DFT results

- bare (010) β-Ga2O3, reacted GaEt3 (split into C4H10Ga (on O) and C2H5 (on Ga)), coverage 0.73 per nm²: r²SCAN on r²SCAN+rVV10 geometries (remark: the surface is metastable, as it has a lower form; other products may be lower) adsorbate-induced VL shift vs. the surface before adsorption -0.73 eV
- clean (0001)-oriented α-Al2O3 surface, intact adsorbed HCHO, coverage 0.73 per nm²: r²SCAN on r²SCAN+rVV10 geometries adsorbate-induced VL shift vs. the surface before adsorption 0.37 eV